Computed values

crystal & symmetry & case & method & remark & result \\
\hline
NiAs-type BaO & P63/mmc & Y on Ba's site, in the growth that favours it most & r²SCAN with HSE06 band edges & further charges may be stable & energy of formation for net charge +1 with the electron chemical potential at the VBM -2.46 eV; energy of formation for net charge 0 with the electron chemical potential at the VBM 1.33 eV \\
Rh4RuMn & No. 123 & - & r²SCAN + spin-orbit coupling & - & orbital magnetic moment of manganese with spins along c 0.021 μ_B; orbital moment μ_L of Mn for spins parallel to the a axis 0.030 μ_B \\
Bi2BaO4 & No. 12 & Ba interstitial (Ba_i), in the growth that favours it most & r²SCAN+rVV10 with HSE06 band edges & further charges may be stable & defect formation energy with E_F halfway between the VBM and CBM 3.32 eV \\
ordered Zr0.5Ti0.5O2 & No. 13 & Ti antisite on the Zr site (Ti_Zr), in the growth that favours it most & r²SCAN with HSE06 band edges & - & defect formation energy with E_F halfway between the VBM and CBM 0.97 eV \\
Ca5SbP2 & I4/mcm & - & r²SCAN+rVV10 & - & calculated band-gap energy 0.65 eV \\
NiNbB2 & No. 62 & hole transport & r²SCAN + spin-orbit coupling & The undoped crystal's own electrons and holes change the coefficient by 10 μV/K or more up to 10²¹ per cm³ at 300 K, up to 10²¹ at 600 K and up to 10²¹ at 900 K, and the second set's often at heavier doping and lower temperature too. Those values, of which some even have their sign reversed, hang on the overlap, and on giving electrons and holes the same relaxation time. r2SCAN can close a real gap & Seebeck coefficient S at T = 900 K and doping concentration 1e+18 cm⁻³ -5 μV/K; Seebeck coefficient S at T = 900 K and doping concentration 1e+19 cm⁻³ -5 μV/K; Seebeck coefficient S at T = 900 K and doping concentration 1e+20 cm⁻³ -5 μV/K; Seebeck coefficient S at T = 900 K and doping concentration 1e+21 cm⁻³ -2 μV/K \\
chalcopyrite SnCdAs2 & - & vanadium substitutional on Sn & HSE06 & - & acceptor level (0/−) above E_v 0.03 eV; acceptor level (0/−) below E_c 0.26 eV \\
Zn8Ir2Ni & No. 71 & - & r2SCAN & - & Ir quadrupolar coupling constant C_Q (absolute value) 344 MHz; highest pure quadrupole resonance frequency of iridium 198 MHz \\
ordered Zr0.8Ti0.2Fe & No. 123 & - & r2SCAN & - & Curie temperature (Tc) 859 K; MFA critical temperature T_c 1280 K; θ_CW 1130 K; bandwidth of the spin-wave dispersion 575 meV \\
As2O3 & No. 4 & - & r²SCAN+rVV10 & - & upper limit of the energy barrier to polarisation reversal 66.3 meV per atom; polar double-well depth (upper bound) -4.4 meV per atom; ideal polarisation reversal field (upper limit) 63.4 MV/cm \\
Pd4NiCo & No. 12 & - & r2SCAN & - & Ni quadrupolar coupling constant C_Q (absolute value) 5.68 MHz; highest pure quadrupole resonance frequency of nickel 3.07 MHz \\
calcite-type InBO3 & R-3c & C on O's site, in the growth that favours it most & r²SCAN with HSE06 band edges & further charges may be stable & energy of formation for net charge +4 with the electron chemical potential at the VBM -2.96 eV; energy of formation for net charge +3 with the electron chemical potential at the VBM -1.52 eV; energy of formation for net charge +2 with the electron chemical potential at the VBM -0.36 eV \\
tetragonal CrB & No. 141 & - & r²SCAN + spin-orbit coupling & - & magnetic anisotropy constant K 0.042 MJ/m³; magneto-crystalline anisotropy energy E_MCA 0.0043 meV per magnetic atom \\
Pd4Cu7Au & P-3m1 & - & r2SCAN & - & main component V_zz of the EFG tensor at Au 1.61 ×10²¹ V/m²; Au quadrupolar asymmetry parameter η_Q 0.00; Au quadrupolar coupling constant C_Q (absolute value) 21.4 MHz; highest pure quadrupole resonance frequency of gold 10.7 MHz \\
Ca2Ir & I4/mcm & - & r2SCAN & - & Ir quadrupolar coupling constant C_Q (absolute value) 559 MHz; highest pure quadrupole resonance frequency of iridium 279 MHz \\
Fe2V & No. 139 & - & r²SCAN + spin-orbit coupling & - & orbital magnetic moment of iron with spins along c 0.048 μ_B; orbital moment μ_L of Fe for spins parallel to the a axis 0.050 μ_B \\
Ir3NbCa2 & No. 194 & 193Ir Mössbauer parameters & r2SCAN & - & Ir Mössbauer ΔE_Q 5.08 mm/s; main component V_zz of the EFG tensor at Ir 32.6 ×10²¹ V/m²; Ir quadrupolar asymmetry parameter η_Q 0.27 \\
InIrHf & No. 189 & - & r2SCAN & - & main component V_zz of the EFG tensor at Hf 10.3 ×10²¹ V/m²; Hf quadrupolar coupling constant C_Q (absolute value) 835 MHz; highest pure quadrupole resonance frequency of hafnium 164 MHz \\
cubic boron nitride (110)/lead selenide (110) heterojunction & - & - & r²SCAN+rVV10 with HSE06 band edges & this method missed its lab check & conduction band lineup (film measured from the substrate) 3.22 eV \\
Na6RhF12 & P-1 & - & r²SCAN shifted to the HSE06 gap & - & direct contribution to the absorption coefficient at 589 nm 20 per μm \\
Zn7Co5Sc & No. 44 & - & r²SCAN + spin-orbit coupling & - & orbital magnetic moment of scandium with spins along c -0.006 μ_B; orbital moment μ_L of Sc for b-axis magnetisation -0.009 μ_B \\
Hf2NiRuSb2 & I-42d & - & r2SCAN & - & h⁺ polaron eff. mass 0.60 m0 \\
Y2C3N6 & No. 167 & N interstitial (N_i), in equilibrium with the phases into which the crystal would decompose & r²SCAN with HSE06 band edges & further charges may be stable & energy of formation for net charge +1 with the electron chemical potential at the VBM 0.65 eV \\
IrPt2Au & R-3m & - & r2SCAN & - & main component V_zz of the EFG tensor at Au 0.42 ×10²¹ V/m²; Au quadrupolar asymmetry parameter η_Q 0.00; Au quadrupolar coupling constant C_Q (absolute value) 5.52 MHz; highest pure quadrupole resonance frequency of gold 2.76 MHz \\
PtFe5Ti6 & No. 65 & - & r2SCAN & - & main component V_zz of the EFG tensor at Pt 2.31 ×10²¹ V/m²; Pt quadrupolar asymmetry parameter η_Q 0.54 \\
LaZn3As3 & Pnma & Zr on La's site, in the growth that favours it most & r²SCAN with HSE06 band edges & further charges may be stable & energy of formation for net charge -1 with the electron chemical potential at the VBM 2.42 eV \\
GaAuGe & No. 186 & - & r2SCAN & - & main component V_zz of the EFG tensor at Au 39.9 ×10²¹ V/m²; Au quadrupolar asymmetry parameter η_Q 0.00; Au quadrupolar coupling constant C_Q (absolute value) 528 MHz; highest pure quadrupole resonance frequency of gold 264 MHz \\
TaWIr2 & P4/mmm & - & r2SCAN & - & main component V_zz of the EFG tensor at Ta 3.38 ×10²¹ V/m²; Ta quadrupolar coupling constant C_Q (absolute value) 259 MHz; highest pure quadrupole resonance frequency of tantalum 55.5 MHz; main component V_zz of the EFG tensor at W 5.42 ×10²¹ V/m² \\
PtBa4N & No. 12 & - & r²SCAN+rVV10 & - & electronic density of states at the Fermi level N(E_F) 0.48 per eV per atom; unrenormalized Sommerfeld coefficient γ_0 6.72 mJ/(mol K²) \\
BiKRbF6 & No. 163 & - & r2SCAN & - & formation energy from the elements -2.60 eV/atom \\
Ag2BaGeSe2S2 & No. 5 & - & r²SCAN+rVV10 & - & rms displacement u_rms of Ge along [100] at T = 298 K 0.102 Å; rms displacement of Ge along the b axis at 298 K 0.101 Å; rms vibrational amplitude of germanium in the c direction at 298 K 0.095 Å; rms displacement u_rms of Se along [100] at T = 298 K 0.117 Å; rms displacement of Se along the b axis at 298 K 0.113 Å; rms vibrational amplitude of selenium in the c direction at 298 K 0.108 Å \\
1T-PtS2 & P-3m1 & S vacancy & HSE06 & - & acceptor level (0/−) above E_v 0.77 eV; acceptor level (0/−) below E_c 0.45 eV \\